Simulation summary

* InGaZnO₄ in the amorphous phase, H atom (of a hydroxyl; nearest O at 0.988 and 1.87 Å; its O has Ga at 1.90 Å (which has 4 O), In at 2.25 Å (6 O)) at interstitial H (charge -1; as a hydroxyl; nearest metals Ga at 2.4 Å, In at 2.6 Å, Ga at 2.7 Å, Zn at 2.8 Å and In at 3.3 Å): LAK on r2SCAN geometries (remark: such values missed their lab check, which had only other elements; a learned potential made the glass; it may ionize in a larger cell; metals trap two of the electrons, and in HSE06 such forms are almost never as stable as charge +1) ²H NMR quadrupolar coupling parameter C_Q 0.229 MHz, asymmetry parameter of the nuclear quadrupole interaction 0.09